When AlB₃N₄ (space group P6̄m2, No. 187) is calculated with PBE+D3(BJ), the lattice constant a is 2.706 Å, the unit-cell edge length c is 12.89 Å, the crystal density is 2.345 g/cm3 and the mean nearest-neighbor separation is 1.562 Å.